Simulation summary

compound & space group & system & method & remark & total energy with respect to the Cm configuration with 52% unlike-atom pairs [meV per atom] \\
\hline
monoclinic Ga$_7$P$_4$Sb$_3$ & #8 & Cm order with 57% unlike pairs & DFT-PBEsol & doubtful: it includes the strain energy of another functional's geometry & -5.878 \\